DFT results

Task: estimate the r2SCAN result for a single N2 molecule in an interstitial position in amorphous InGaZnO4 cooled from the melt at 3 K/ps (charge 0, incorporated as molecular N2, both N ends free of metal bonds) (remark: a learned potential made the glass).
Answer: N-N bond length 1.094 Å, highest harmonic wavenumber of the defect's atoms, with the host held 2388 cm-1 and mean Bader charge of that N -0.05 e

Task: estimate the BEEF-vdW on rescaled rev-vdW-DF2 geometries result for C out-diffusion at Si-terminated IrSi(011) (axes b < a < c, 1.3 C atoms/nm², from its most stable site up to 2.15 Å deep to that on the surface) (remark: not checked against measurements; a whole plane shifted sideways, so it may depend on the slab's size).
Answer: overall barrier (without zero-point energy) 0.76 eV

Q: What does r2SCAN give for a Zn atom (bonded to 5 O; 3.53 Å from the defect) at an O vacancy (charge 0; the missing O was bonded to 2 Ga and 1 Zn; nearest metals Ga at 1.5 Å, Ga at 1.8 Å, Zn at 2.7 Å, Ga at 3.4 Å and Zn at 3.5 Å) in amorphous indium gallium zinc oxide with an atomic ratio of In:Ga:Zn = 1:3:2 (remark: not checked against measurements; a learned potential made the glass; with the core hole its sign may differ)?
A: The initial-state Zn 1s binding-energy shift (relative to its element's mean in the defect-free film) is -0.09 eV and the initial-state Zn 1s binding-energy shift (relative to the same atom without the defect) is 0.07 eV.

Q: What does ωB97M-V//ωB97X-D3(BJ) give for the dissociation of gaseous Ti(NH2)3⁻ into Ti(NH2)2⁻ and NH2 (remark: not checked against measurements; a ground state's spin is unsure; spin-contaminated; more diffuse functions might bind the anion more; the ion is at best metastable)?
A: The dissociation energy at 0 K is 3.51 eV.

Task: estimate the HSE06 result for Sr on B's site in h-BN [P63/mmc] (with the pure elements as reservoirs) (remark: not checked against measurements).
Answer: formation energy with Fermi level in mid gap 6.54 eV, most stable charge with Fermi level in mid gap -1 e, formation energy with Fermi level at valence band top (charge +1) 5.72 eV, formation energy with Fermi level at valence band top (charge 0) 7.12 eV and formation energy with Fermi level at valence band top (charge -1) 9.30 eV

Q: What does ωB97M-V//ωB97X-D3(BJ) give for gaseous HfCpCl3 (name: trichloro(cyclopentadienyl)hafnium) (remark: not checked against measurements)?
A: The vertical ionization energy is 9.82 eV, the adiabatic ionization energy is 9.32 eV, the vertical electron affinity is 0.29 eV, the adiabatic electron affinity is 0.71 eV and the anion vertical detachment energy is 1.15 eV.

Task: estimate the HSE06+D3(BJ) result for near-interface V_S, amorphous SiO2 on 1L MoS2 (distance 1.5 Å from interface 2 into the MoS2 monolayer, site bonded to 3 Mo atoms) (remark: one site in one model; the defect moves or rebonds away from this site; this method missed its lab check).
Answer: isotropic Mo-95 hyperfine coupling of the atom with the most spin (charge state +1) -26.1 MHz

Task: estimate the rev-vdW-DF2 result for CH3NCH2(ads) → CH2NCH2(ads) + H(ads) on HfN(100) with mixed Hf/N termination (remark: the program warned about an electronic state).
Answer: C-H distance in the transition state (breaking bond) 1.69 Å, magnitude of the transition state's imaginary frequency (rigid slab) 601 cm-1, net Bader charge on the adsorbate in the transition state -1.18 e and zero-point correction to the forward barrier -0.12 eV

Task: estimate the PBE0-D3(BJ)/SMD//B3LYP-D4 result for the cleavage of the Y–O bond by HCl in water for the YF2(H2O)-OY(OH)2(H2O) cluster model of Y2O3 (microsolvated by 3 additional H2O, c(preassociated etchant) = 1 mol/L, entering ligand first adds to the metal center) (remark: this method missed its lab check; the change with temperature is unreliable; rough, as its top isn't a saddle; the metal has fewer neighbors than in many solids, so may react far more easily than its film; the metal may hold too few waters; ωB97M-V's barriers on metals are below measured ones; forms with a further bridge, which can be much lower, were left out).
Answer: log10 of the Eyring rate per bond in s⁻¹ (80 °C, 1 mol/L of preassociated etchant) 7.6

Q: What does a collision-limit estimate on PBE0-D3(BJ) give for the gas-phase reaction [InMe2F]2 → 2 InMe2F (remark: not checked against measurements)?
A: The log10 of an upper bound on the high-pressure rate constant in s⁻¹ (200 °C) is -1.4, the log10 of an upper bound on the high-pressure rate constant in s⁻¹ (300 °C) is 2.1 and the log10 of an upper bound on the high-pressure rate constant in s⁻¹ (400 °C) is 4.5.

Q: What does ωB97M-V/C-PCM//B3LYP-D4 give for the Si–N bond-breaking reaction between HF2⁻ and SiF2-NH in the Si3N4 model ring SiF2NH(SiH2NH)2 under aqueous conditions (3 additional explicit water molecules, 1 M etchant, associative pathway, not the lowest path found) (remark: this method missed its lab check; ωB97M-V's Si-N barriers are far below those from measured etch rates)?
A: The Gibbs energy barrier at 25 °C (largest rise from the reactants or any minimum reached first) is 67.3 kJ/mol.

Q: What does scalar-relativistic MP2 give for an isolated pair of neutral Br and Hf atoms (lowest electronic state found, relative to the separate atoms) (remark: not checked against measurements; lacks spin-orbit coupling, which matters here)?
A: The interaction energy (1.1 Å apart) is 129.7 eV, the interaction energy (1.2 Å apart) is 84.55 eV, the interaction energy (1.3 Å apart) is 55.40 eV, the interaction energy (1.4 Å apart) is 35.33 eV, the interaction energy (1.5 Å apart) is 21.90 eV and the interaction energy (1.6 Å apart) is 12.84 eV.

Q: What does rev-vdW-DF2 give for the reaction Ru(C6H6)(chd)(g) + 1/3 Si3H8(g) → RuSi(s) + 2 C6H6(g) + 7/3 H2(g) (chd: 1,3-cyclohexadiene) (remark: this method missed its lab check, putting depositions too far uphill)?
A: The electronic reaction energy is -2.48 eV, the reaction free energy with each gas at 1 bar (200 °C) is -4.50 eV, the reaction free energy with each gas at 1 bar (300 °C) is -4.86 eV and the reaction free energy with each gas at 1 bar (400 °C) is -5.22 eV.

Q: What does PBEsol on rescaled r²SCAN geometries (VASP) give for substitutional Sc on the Si site at the (111) intrinsic stacking fault in cubic Si [#227] (charge state -1, relative to its bulk site) (remark: not checked against measurements)?
A: The site energy (0.4 Å from the fault's middle, in hexagonal stacking) is -0.137 eV and the site energy (2.8 Å from the fault's middle, in hexagonal stacking) is -0.054 eV.

Q: What does PBEsol give for charge-compensated Ta-doped polar orthorhombic HfO2 (Pca2_1) with Ta on 12.5% and vacancies on 3.12% of the cation sites (fully relaxed (zero stress), one Hf27Ta4O64 SQS realization, single ferroelectric domain, Voigt axes 1 ∥ long lattice vector and 3 ∥ P counted from fluorite) (remark: not checked against measurements)?
A: The piezoelectric constant d33 is -2.4 pm/V, the piezoelectric constant d31 is -3.5 pm/V, the piezoelectric constant d32 is -3.2 pm/V, the piezoelectric constant d15 is -2.2 pm/V, the piezoelectric constant d24 is 6.1 pm/V and the piezoelectric constant d33,f of a clamped film (along c) is -4.41 pm/V.

Task: estimate the rev-vdW-DF2 on r²SCAN+rVV10 geometries result for one NH3 molecule in organosilicate glass (SiCOH) with CH3/Si = 1 (Si22C22O33H66 model) (at the minimum-energy site of one simulation cell, centre 2.28 Å from the closest atom of the guest-free glass, closest contact H···H = 2.31 Å) (remark: not checked against measurements; the glass is a bond-switching model).
Answer: solution energy (from the free gas, negative if bound) -0.38 eV

Q: What does rev-vdW-DF2 with spin-orbit coupling give for a van der Waals stack of 3 MoS2 monolayers arranged as AbA CaC AcA (anion positions in capital letters, lowest atomic plane first) (remark: not checked against measurements)?
A: The share of the conduction band minimum on layer 2 from the bottom is 55 % and the share of the conduction band minimum on layer 3 from the bottom is 27 %.

Q: What does r²SCAN+rVV10 give for yttrium replacing hafnium paired with a vacancy of oxygen at the 180-degree domain wall on (010) in polar orthorhombic (Pca21) Hf0.5Zr0.5O2 (with the tetragonal pattern reversed and the polar layers in register, which is locally Pbca, cations ordered in planes that alternate along c, charge +1, defect at (0, 0, 0) and (-0.25, -0.25, 0.25) of the non-polar parent's cell, 3-fold O site, one defect per 53 Å² of wall) (remark: the defect changes its form as the wall passes)?
A: The shortest bond of Y (in its preferred domain) is 2.17 Å and the Bader charge of Y (in its preferred domain) is 2.22 e.

Task: estimate the HSE06 ΔSCF on r²SCAN+rVV10 geometries result for a Hf atom (in F2Hf; bonded to 2 F, and to 3 O of the surface) of reacted HfF4 (split into F2Hf (on O) and 2 × F (on Si)) on dried a-SiO2 with strained, exposed Si atoms and 1.4 free OH groups per nm² (surface coverage 0.69 nm⁻²) (remark: its lab check passed, but had no case like this; one small patch, and a learned potential made the glass; the surface is metastable, as it has a lower form; its calibration, in a metal, may not carry over; other products may be lower; less sure for a transition metal in a compound).
Answer: core-level Hf 4f7/2 binding energy (from the vacuum level of the adsorbate-free surface, calibrated to one measured line) 23.18 eV

Task: estimate the r2SCAN result for a substitutional Co impurity at the B site in cubic BAs (global-minimum configuration found for each charge state) (remark: not checked against measurements).
Answer: transition level above valence band (0/-1) 0.35 eV, pressure coefficient of the transition level's height above the valence band (0/-1) 7 meV/GPa and pressure coefficient of the transition level's depth below the conduction band (0/-1) -14 meV/GPa

Q: What does r²SCAN + harmonic transition-state theory give for a Si DB backed by three O atoms near the Si0.75Ge0.25(001)/SiO2 interface, Si0.75Ge0.25 strained to Si (3.6 Å into the amorphous SiO2 from interface 2, total charge 0, reaction: Si-H + HF → Si-F + H2) (remark: one path at one site in one model; only H's modes are counted; no tunnelling; not checked against measurements)?
A: The kinetic isotope effect on the forward rate, hydrogen over deuterium (at 125 °C) is 3.5 and the kinetic isotope effect on the forward rate, hydrogen over deuterium (at 400 °C) is 2.3.

Q: What does PBE0-D3(BJ) give for the gas-phase reaction TaCl4(NHMe) → TaHCl4 + HN=CH2 (remark: not checked against measurements)?
A: The reaction enthalpy at 298 K is 228.1 kJ/mol and the reaction entropy at 298 K and 1 bar is 153 J/(mol K).

Task: estimate the r²SCAN on HSE06 geometries result for a substitutional N impurity at the O site in cassiterite (SnO2) (charge 0, spin 1/2, about C2v symmetry, nucleus: O with 3 Sn at 2.06 to 2.07 Å, 2.93 Å from the atom with the most spin, mean of 4 alike, the higher in isotropic coupling's size of 2 such) (remark: in a test radical the isotropic part was over 25% off the all-electron value).
Answer: isotropic ¹⁷O hyperfine coupling a -2.95 MHz and axial ¹⁷O hyperfine coupling b (A∥ = a + 2b) -2.84 MHz

Q: What does ωB97X-D3(BJ) give for gaseous H3PO4 (name: phosphoric acid)?
A: The zero-point energy is 1.345 eV, the lowest harmonic wavenumber is 172 cm-1 and the highest harmonic wavenumber is 3873 cm-1.

Q: What does r²SCAN+rVV10 give for a substitutional Sn impurity at the Zn site in zinc-blende ZnTe?
A: The unpaired electrons (charge +2) is 0.0, the unpaired electrons (charge +1) is 1, the unpaired electrons (charge 0) is 0.0, the unpaired electrons (charge -2) is 0.0 and the local moment on the Sn atom (charge +1, in its PAW sphere) is 0.15 μB.

Q: What does harmonic transition-state theory on r²SCAN+rVV10//rev-vdW-DF2 give for the reaction W(CH3)3* → W(CH3)2* + CH3* on W(110) (remark: the same calculation in rev-vdW-DF2 missed its lab check on barriers)?
A: The log10 of the forward rate constant in s⁻¹ (200 °C) is 10.6, the log10 of the forward rate constant in s⁻¹ (300 °C) is 10.9, the log10 of the forward rate constant in s⁻¹ (400 °C) is 11.2 and the log10 of the backward rate constant in s⁻¹ (300 °C, per site at unit coverages) is 1.4.

Q: What does HSE06 (partly with r²SCAN force constants) + T-matrix and Boltzmann transport give for a substitutional Au impurity at the Al site in wurtzite AlN [#186] (defect charge -2, conc. 1E20 cm-3, w/o free-carrier scattering, directional avg.) (remark: the same calculation in r2SCAN missed its lab check on dopants that give free carriers; the defect's scattering is probably a little low; may not be converged in the phonon mesh; from a small supercell, whose images affect the defect strongly)?
A: The lattice thermal conductivity at 300 K (with only the defect's force-constant change) is 146 W/(m K).

Q: What does transition-state theory on optB88-vdW//r²SCAN+rVV10 give for the reaction [O]* + Mo(CO)6 → [O]Mo(CO)5* + CO at a full inhibitor layer of butanoic acid (bound by nPrCOOH → C4H7O* + O* + ½ H2; 3.9 per nm²), less one molecule per cell, on clean molybdenum (110) surface (A = 1.54 nm², P = 10 Pa) (remark: not checked against measurements; from a constrained structure, not a true saddle; with estimated vibrations)?
A: The log10 of the rate constant of the reaction from the adsorbed state in s⁻¹ (250 °C) is 3.8.

Task: estimate the r2SCAN result for an H interstitial near where Al2O3 meets the (0001) face of Al0.25Ga0.75N (3.8 Å into the amorphous Al2O3 from interface 1, the Ga face, (0001), of Al0.25Ga0.75N against Al2O3, bonded to 1 O at charge +1, bonded to 2 Al at charge -1, Fermi level at the VBM of Al0.25Ga0.75N, against H2 molecules) (remark: one site in one model; its depth differs with its charge; not checked against measurements).
Answer: formation energy (charge +1) -1.66 eV

Q: What does RPBE on rescaled r²SCAN geometries give for (0001) cleavage through a layer of substitutional Si on Ru sites in hexagonal Ru [#194] (1 Si per 4 primitive in-plane unit cells (planar density 3.95 × 10¹⁴ cm⁻²), electrically neutral cell, fracture plane between layers initially 2.13 Å apart) (remark: not checked against measurements; may be of another magnetic state)?
A: The change in the rigid work of separation per Si atom (from the pure crystal's) is -0.98 eV, the peak traction (in rigid separation, estimated at r2SCAN's peak opening) is 32.0 GPa and the relative change in the peak traction (from the pure crystal's, estimated at r2SCAN's peak opening) is -8.4 %.

Task: estimate the r²SCAN+rVV10 result for initially bare NiAl(110), after adsorbing 8.7 Cl per nm² (0.92 nm² cell).
Answer: mean Bader charge (added Cl bonded to 2 Al and 1 Ni) -0.76 e, mean Cl-Ni bond length (added Cl bonded to 2 Al and 1 Ni) 2.340 Å and mean Cl-Al bond length (added Cl bonded to 2 Al and 1 Ni) 2.482 Å

Task: estimate the HSE06 result for P42/nmc tetragonal HfO2:(Al,F), Al on 6.25% of cation sites, F on 3.12% of anion sites (stress-free, Hf30Al2O62F2 SQS supercell, one configuration) (remark: not checked against measurements; the tetragonal cell is distorted, and is tetragonal only on average; the cell is held, and may deform if free).
Answer: mean optical permittivity 4.29